DFT results

the reaction HCOOH* → HCO* + OH* on Ru(10-15) precovered with 1.2 dmpd per nm² (1.69 nm² cell, dmpd: 2,4-dimethylpentadienyl) was studied in rev-vdW-DF2 (remark: not checked against measurements), where its reaction energy at infinite separation of the adsorbed species equals -1.06 eV. the reaction Al(CH3)3* → Al(CH3)2* + CH3* on Al-terminated θ-CuAl2(001) precovered with 3.8 (Cp) per nm² (1.83 nm² surface supercell) was studied in rev-vdW-DF2 (remark: this method puts whole depositions too far uphill; the surface itself rearranges; an adsorbed state may be short-lived; the search may have missed a lower arrangement of the layer), where its reaction energy at infinite separation of the adsorbed species equals 1.03 eV.